Computed values

Si substituting for Co at the coincidence interface of B20 CoSi(001) with N-terminated TiN(111) (lowest-energy site, 1 antisite per 1.15 nm², 6:15 surface-cell coincidence, twist 0°, TiN strain 1.5% and -2.4%) was studied in DFT (r2SCAN) (remark: an idealized interface, with no sites tried inside the TiN; may not be fully relaxed; the host has moments that may be an artifact; the interface was relaxed in a higher electronic state), where its shortest Si-N bond length at the antisite atom equals 1.75 angstrom, its minimum Si-Si interatomic distance measured from the antisite atom equals 2.36 angstrom, its AIM charge of the Si antisite equals 0.89 e, its Hirshfeld magnetic moment of the Si antisite equals 0.01 Bohr magnetons and its volume of the Voronoi cell centered on the antisite Si atom equals 11.2 Å3.